First-principles data

compound	symmetry	system	method	remark	result
α-cristobalite SiO2(101) with 4.9 single silanols per nm²	-	C atom (in C5H7CuO2; bonded to 3 H and C; one of 2 alike) of the adsorbed product of the step O-H* + Cu(acac)2 → O-Cu(acac)* + Hacac, coverage 0.61 per nm²	PBEsol ΔSCF on r2SCAN+rVV10 geometries	not checked against measurements; the product may have lower forms	C 1s binding energy shift relative to C bonded to 4 H in gas-phase CH<sub>4</sub> 0.02 eV
clean Ir(111)	-	C atom (bonded to H, 2 C and Ir; one of 5 alike) of intact adsorbed (1,3-cyclohexadiene)(methylcyclopentadienyl)iridium, θ = 0.98 nm⁻²	r2SCAN ΔSCF on r2SCAN+rVV10 geometries	not checked against measurements; partly dissociated, with a bond stretched by over 18%	core-level C 1s binding-energy shift (relative to C bonded to H, 2 C and Ir in gaseous Ir(MeCp)(chd), a mean over 5 such atoms, after adding the adsorbate-free surface's work function) -0.29 eV; initial-state part of the C 1s shift (relative to C bonded to H, 2 C and Ir in gaseous Ir(MeCp)(chd), a mean over 5 such atoms, after adding the adsorbate-free surface's work function) 1.96 eV; final-state (screening) part of the C 1s shift (relative to C bonded to H, 2 C and Ir in gaseous Ir(MeCp)(chd), a mean over 5 such atoms, after adding the adsorbate-free surface's work function) -2.25 eV
SiO<sub>2</sub>/4H-SiC(1-100) interface	-	C atom (bonded to 4 Si at 1.84 to 1.93 Å; 2.1 Å from the defect's centre; 2.9 Å into the 4H-SiC from the interface) at interstitial H (charge -1; 1.7 Å into the 4H-SiC from the interface) in a stack	r2SCAN ΔSCF on HSE06 geometries	atoms' shifts narrowly missed their lab check; one small model of the interface	C 1s binding energy minus its average over interior sites of the 4H-SiC without the defect -0.49 eV
clean Cu(100)	-	C atom (in C6H16NSi; bonded to H, N and 2 C; one of 2 alike) of reacted SiH3(NiPr2) (split into C6H16NSi (on Cu) and H (on Cu)), θ = 0.99 nm⁻²	r2SCAN ΔSCF on r2SCAN+rVV10 geometries	not checked against measurements; other products may be lower; the hole is probably overscreened in this small cell	core-level C 1s binding-energy shift (relative to C bonded to H, N and 2 C in gaseous SiH3(NiPr2), after adding the adsorbate-free surface's work function) -1.21 eV; final-state (screening) part of the C 1s shift (relative to C bonded to H, N and 2 C in gaseous SiH3(NiPr2), after adding the adsorbate-free surface's work function) -1.80 eV
bare Ti(0001)	-	C atom (in C6H5CoO; bonded to O and Co, and to 3 Ti of the surface) of the adsorbed product of the step CoCp(CO)2 → Co(C5H5)(CO)* + CO*, coverage 0.84 per nm²	RPBE ΔSCF on r2SCAN+rVV10 geometries	not checked against measurements; the product may have lower forms	vacuum-referenced C 1s binding-energy shift ΔE<sub>b</sub> (adsorbate-free work function φ added) from C attached to O and Co in gaseous (η⁵-C₅H₅)Co(CO)₂ -4.20 eV
pristine GaN(10-10)	-	C atom (bonded to O and 2 C) of intact adsorbed hexafluoroacetylacetone (enol), θ = 1.01 nm⁻²	PBEsol ΔSCF on r2SCAN+rVV10 geometries	not checked against measurements; at best metastable, as a reacted form is lower; less sure, as electrons probably drifted into a level that the hole pulls down	C 1s ΔBE (ref. C in gas-phase hfacH, bonded to O and 2 C, bonds to non-H atoms 1.31, 1.36 and 1.52 Å) -2.34 eV
(111) facet of Y<sub>2</sub>O<sub>3</sub> in the bixbyite structure, hydroxylated to 3.1 bridging OH per nm²	-	C atom (in C2H5Zn; bonded to 3 H and C) of the adsorbed product of the step O-H* + ZnEt2 → O-ZnEt* + C2H6, θ = 0.52 nm⁻²	HSE06 ΔSCF on r2SCAN+rVV10 geometries	not checked against measurements; the product may have lower forms	core-level C 1s binding-energy shift relative to C bonded to 3 H and C in gaseous ZnEt2 -1.42 eV
NH<sub>2</sub>/NH-terminated β-Si<sub>3</sub>N<sub>4</sub>(0001) with 6.0 NH<sub>2</sub> nm⁻² and 6.0 NH nm⁻²	-	C atom (in a molecule with no bond to the surface; bonded to 3 H and N; one of 8 alike) of intact adsorbed Zr(NMe2)4, θ = 0.67 nm⁻²	r2SCAN ΔSCF on r2SCAN+rVV10 geometries	not checked against measurements	C 1s XPS binding-energy shift referenced to the 8-atom mean for C bonded to 3 H and N in gaseous Zr[N(CH3)2]4 -1.00 eV; initial-state part of the C 1s shift (relative to C bonded to 3 H and N in gaseous Zr(NMe2)4, a mean over 8 such atoms) -0.06 eV; final-state contribution to the C 1s core-level binding-energy shift relative to C bonded to 3 H and N in gas-phase Zr(NMe2)4, averaged over 8 such atoms -0.94 eV
aminated (001) surface of monoclinic HfO<sub>2</sub> with 3.8 bridging NH<sub>2</sub> and 3.8 bridging OH groups per nm²	-	C atom (in C5H7O2; bonded to O and 2 C; one of 2 alike) of reacted acetylacetone (enol) (split into C5H7O2 (on Hf) and H (on N)), θ = 0.95 nm⁻²	HSE06 ΔSCF on r2SCAN+rVV10 geometries	not checked against measurements; the surface is metastable, as it has a lower form; other products may be lower; less sure, as electrons probably drifted into a level that the hole pulls down	core-electron binding-energy shift of C 1s relative to C bonded to O and 2 C in Hacac vapour, C–O 1.25 Å, C–C 1.43 to 1.50 Å -0.93 eV
bare Ru(0001)	-	C atom (bonded to 3 H and C, and to Ru of the surface) of intact adsorbed W(NtBu)2(NMe2)2, coverage 0.63 per nm²	RPBE ΔSCF on r2SCAN+rVV10 geometries	not checked against measurements; partly dissociated, with a bond stretched by over 18%; at best metastable, as a reacted form is lower	core-level C 1s binding-energy shift (relative to C bonded to 3 H and C in gaseous W(NtBu)2(NMe2)2, after adding the adsorbate-free surface's work function) -0.61 eV
clean Ta(110)	-	C atom (in CH3; bonded to 3 H, and to 3 Ta of the surface) of reacted Pt(MeCp)Me3 (split into C8H13Pt (on Ta) and CH3 (on Ta)), θ = 0.81 nm⁻²	PBEsol ΔSCF on r2SCAN+rVV10 geometries	not checked against measurements; other products may be lower	C 1s BE shift (adsorbate-free surface WF added, ref. C bonded to 3 H and Pt in MeCpPtMe3 gas) -0.41 eV
Mo(110), with half a layer of O in threefold hollows (2×1)	-	C atom (in C2H6N; bonded to 3 H and N; C-N 1.47 Å) of reacted Ta(NMe2)5 (split into C8H24N4Ta (on Mo and O) and C2H6N (on Mo)), coverage 0.89 per nm²	PBEsol ΔSCF on r2SCAN+rVV10 geometries	not checked against measurements; other products may be lower	C 1s XPS chemical shift vs. C bonded to 3 H and N in gas-phase Ta[N(CH3)2]5 (adsorbate-free surface work function added) -0.31 eV
(0001)-oriented wurtzite-phase ZnO, surface-hydroxylated to 5.6 bridging OH groups/nm²	-	C atom (bonded to O and 2 C) of intact adsorbed acetylacetone (enol), θ = 0.92 nm⁻²	HSE06 ΔSCF on r2SCAN+rVV10 geometries	not checked against measurements; the slab has an unscreened polarization field; at best metastable, as a reacted form is lower; a bond of the surface opens; less sure, as electrons probably drifted into a level that the hole pulls down	shift in carbon 1s binding energy from that of carbon bonded to O and 2 C in gaseous acetylacetone at heavy-atom distances of 1.25, 1.43 and 1.50 Å -2.91 eV
cubic BAs	F-43m	C on As's site next to C on As's site, charge 0, atom: C with 4 B at 1.59 to 1.79 Å, part of the defect	PBEsol ΔSCF on r2SCAN geometries	such values missed their lab check; one k-point can split like atoms by about 0.3 eV	C 1s binding energy minus that of carbon substituting for arsenic in charge state -1 0.50 eV
clean cubic TaN(100) in a distorted geometry	-	C atom (bonded to 3 H and C) of intact adsorbed EtCOOH, θ = 0.65 nm⁻²	RPBE ΔSCF on r2SCAN+rVV10 geometries	not checked against measurements; the thin slab distorts; the surface is metastable, as it has a lower form; the slab is probably too thin, so it may be 0.4 eV off; at best metastable, as a reacted form is lower	C 1s core-level shift vs. C bonded to 3 H and C in gaseous propanoic acid (adsorbate-free surface work function added) -1.88 eV
clean rutile SnO<sub>2</sub>(110)	-	C atom (in C2H3O2; bonded to 2 O and C) of reacted acetic acid (split into C2H3O2 (on Sn) and H (on O)), θ = 0.78 nm⁻²	HSE06 ΔSCF on r2SCAN+rVV10 geometries	not checked against measurements; other products may be lower; less sure, as electrons probably drifted into a level that the hole pulls down	ΔE<sub>B</sub>(C 1s) relative to C coordinated by 2 O and one C in AcOH gas 0.17 eV
pristine TiN(100)	-	C atom (in C5H9O2; bonded to 3 H and C; one of 3 alike) of reacted tBuCOOH (split into C5H9O2 (on Ti) and H (on Ti)), θ = 0.86 nm⁻²	PBEsol ΔSCF on r2SCAN+rVV10 geometries	not checked against measurements; other products may be lower; the hole is probably overscreened in this small cell; a charge-transfer final state, so the main line may lie higher	core-level C 1s binding-energy shift (relative to C bonded to 3 H and C in gaseous tBuCOOH, a mean over 3 such atoms, after adding the adsorbate-free surface's work function) -2.09 eV
OH/H-terminated Si(100)-(2×1) (one of each per dimer, all OH on the same side of the dimer row)	-	C atom (in a molecule with no bond to the surface; bonded to H and 2 C; one of 5 alike) of intact adsorbed aniline, θ = 0.85 nm⁻²	PBEsol ΔSCF on r2SCAN+rVV10 geometries	not checked against measurements; the surface is metastable, as it has a lower form	core-level C 1s binding-energy shift relative to C bonded to H and 2 C in gaseous aniline, a mean over 5 such atoms -0.74 eV
alpha-Al<sub>2</sub>O<sub>3</sub>	-	F–C defect pair (FO–CO), charge -3, atom: C with 5 Al at 1.89 to 2.07 Å, part of the defect	PBEsol ΔSCF on r2SCAN geometries	such values missed their lab check; less sure, as charge may have moved towards the hole	C 1s binding energy minus that of carbon substituting for aluminum in charge state +1 -12.23 eV
OH/H-terminated Si<sub>0.5</sub>Ge<sub>0.5</sub>(100) (OH on Si and H on Ge of each dimer, alternating sides along the row)	-	C atom (in C2H6Al; bonded to 3 H and Al; one of 2 alike) of the adsorbed product of the step O-H* + AlMe3 → O-AlMe2* + CH4, θ = 0.82 nm⁻²	PBEsol ΔSCF on r2SCAN+rVV10 geometries	not checked against measurements; one random arrangement of the alloy; the product may have lower forms	C 1s XPS chemical shift vs. gas-phase Al(CH3)3 (its C bonded to 3 H and Al) -0.89 eV
pristine (-111) facet of m-ZrO<sub>2</sub>	-	C atom (bonded to H and 2 C; one of 4 alike) of intact adsorbed benzotriazole, θ = 0.75 nm⁻²	PBEsol ΔSCF on r2SCAN+rVV10 geometries	not checked against measurements	core-level C 1s binding-energy shift (relative to C bonded to H and 2 C in gaseous benzotriazole, a mean over 4 such atoms) 0.14 eV